Computed values

compound, case, theory, remark, net Bader charge of the arsenic atom under attack [e], Bader charge on the leaving Se atom [e]
amorphous As2Se3, "reaction As-Se + HF → As-F + H-Se of one molecule with one As-Se bond, at one 2.4 Å bond picked as typical, with the attacked As bonded to 3 Se, and the leaving Se to 2 As at an angle of 106° to the bond, before the molecule comes", r2SCAN+rVV10, a learned potential made the glass, 0.55, -0.37